DFT results

Crystal  Theory  Remark  Energy of the substitutional N above the most stable state of N there [eV]  Energy of the interstitial N above the most stable state of N there [eV]
N transport along the Σ9 (221) symmetric [1-10]-tilt grain boundary in face-centered cubic Ir  DFT (PBEsol)  the same calculation in r2SCAN missed its lab check  0.50  0.00
N transport along the Σ9 (221) symmetric [1-10]-tilt grain boundary in face-centered cubic Cu  r2SCAN meta-GGA  this method missed its lab check  0.45  0.00
nitrogen diffusion along the (001) Σ5 twist boundary in fcc Rh  r2SCAN meta-GGA  this method missed its lab check  0.60  0.00
diffusion of N along a Σ9 (114)[1-10] symmetrical tilt grain boundary in body-centred cubic Ta  r2SCAN meta-GGA  this method missed its lab check  1.51  0.00